{"compound": "Yb₅Ir₃", "space_group": "P4/ncc", "method": "DFT (r2SCAN)", "ytterbium 5d occupation number per atom": 1.8, "normalized first moment of the occupied Yb 5d projected density of states about EF [eV]": -2.41, "ytterbium 4f occupation number per atom": 13.5, "normalized first moment of the occupied Yb 4f projected density of states about EF [eV]": -0.85, "iridium 5d occupation number per atom": 8.2, "normalized first moment of the occupied Ir 5d projected density of states about EF [eV]": -2.23}
{"compound": "Pr5C2Br9", "space_group": "P21/c", "method": "r2SCAN+rVV10", "praseodymium 5d occupation number per atom": 1.8, "carbon 2p occupation number per atom": 3.1, "DOS-weighted average of E − E_VBM over occupied C 2p states [eV]": -2.94, "bromine 4p occupation number per atom": 5.4, "DOS-weighted average of E − E_VBM over occupied Br 4p states [eV]": -3.99}
{"compound": "CoSbTe₃", "space_group": "Pnma", "method": "r2SCAN+rVV10", "cobalt 3d occupation number per atom": 8.0, "normalized first moment of the occupied Co 3d projected density of states about EF [eV]": -1.88, "antimony 5s occupation number per atom": 1.9, "normalized first moment of the occupied Sb 5s projected density of states about EF [eV]": -9.37, "antimony 5p occupation number per atom": 2.9, "tellurium 5s occupation number per atom": 1.9}
{"compound": "LaBC", "space_group": "P212121", "method": "DFT (r2SCAN)", "lanthanum 5d occupation number per atom": 1.8, "normalized first moment of the occupied La 5d projected density of states about EF [eV]": -2.98, "lanthanum 4f occupation number per atom": 0.2, "normalized first moment of the occupied La 4f projected density of states about EF [eV]": -2.20, "boron 2p occupation number per atom": 2.3, "carbon 2p occupation number per atom": 3.3}
{"compound": "Au₂SbTe₂", "space_group": "P3̄m1", "method": "r2SCAN+rVV10", "tellurium 5s occupation number per atom": 1.9, "normalized first moment of the occupied Te 5s projected density of states about EF [eV]": -11.30, "tellurium 5p occupation number per atom": 4.3, "normalized first moment of the occupied Te 5p projected density of states about EF [eV]": -2.87}
{"compound": "Cs₂Zn₃SiAs₄", "space_group": "C222", "method": "r2SCAN+rVV10", "cesium 5p occupation number per atom": 6.0, "DOS-weighted average of E − E_VBM over occupied Cs 5p states [eV]": -9.23, "zinc 3d occupation number per atom": 10, "DOS-weighted average of E − E_VBM over occupied Zn 3d states [eV]": -7.21, "silicon 3p occupation number per atom": 2.5, "arsenic 4s occupation number per atom": 1.8}
{"compound": "Pd₁₂Cu₆Ge", "space_group": "R3̄", "method": "DFT (r2SCAN)", "germanium 4p occupation number per atom": 2.6, "normalized first moment of the occupied Ge 4p projected density of states about EF [eV]": -4.41}
{"compound": "CsPa2S5", "space_group": "Immm", "method": "r2SCAN+rVV10", "cesium 5p occupation number per atom": 6.0, "normalized first moment of the occupied Cs 5p projected density of states about EF [eV]": -8.88, "protactinium 6d occupation number per atom": 2.6, "protactinium 5f occupation number per atom": 1.7, "normalized first moment of the occupied Pa 5f projected density of states about EF [eV]": -2.16, "sulfur 3p occupation number per atom": 4.4}
{"compound": "Ti₃Cu₄In", "space_group": "P4/mmm", "method": "DFT (r2SCAN)", "titanium 3d occupation number per atom": 3.0, "normalized first moment of the occupied Ti 3d projected density of states about EF [eV]": -1.67, "copper 3d occupation number per atom": 9.7, "normalized first moment of the occupied Cu 3d projected density of states about EF [eV]": -3.45, "indium 5s occupation number per atom": 1.3, "normalized first moment of the occupied In 5s projected density of states about EF [eV]": -6.69}
{"compound": "GaSn", "space_group": "Pmmn", "method": "DFT (r2SCAN)", "tin 5p occupation number per atom": 2.2, "normalized first moment of the occupied Sn 5p projected density of states about EF [eV]": -3.16}
{"compound": "ScNi₉Sb₂", "space_group": "P4/mmm", "method": "DFT (r2SCAN)", "scandium 3d occupation number per atom": 2.0, "normalized first moment of the occupied Sc 3d projected density of states about EF [eV]": -2.61, "nickel 3d occupation number per atom": 8.9, "normalized first moment of the occupied Ni 3d projected density of states about EF [eV]": -1.97, "antimony 5s occupation number per atom": 1.6, "normalized first moment of the occupied Sb 5s projected density of states about EF [eV]": -11.07}
{"compound": "Tl₃CeSe₃", "space_group": "P2₁/m", "method": "r2SCAN+rVV10", "selenium 4p occupation number per atom": 4.5, "DOS-weighted average of E − E_VBM over occupied Se 4p states [eV]": -2.77}